First-principles data

1. BaCaCoN2 (C2/m), (11-1) surface: DFT (r2SCAN) surface formation energy 0.65 J/m²
2. FeCo$_{2}$Ni$_{8}$ (C2/m, no. 12), double counting: fixed, bands: r2scan, kelvin: 600: r2SCAN+DMFT at 600 K with a fixed double counting relative change in resistivity for a tenfold reduction in the assumed scattering rate 18 %, paramagnetic PF (DMFT, 600 K) 4.7 μW/(cm K²), paramagnetic DMFT electronic thermal conductivity at 600 K 27.0 W/(m K)